Within HSE06 with spin-orbit coupling, Bi$_{2}$Nb$_{3}$S$_{6}$ [P6$_{3}$/mcm, no. 193] is found to have a narrowing of HSE06's band gap by spin-orbit coupling of 0.00 eV.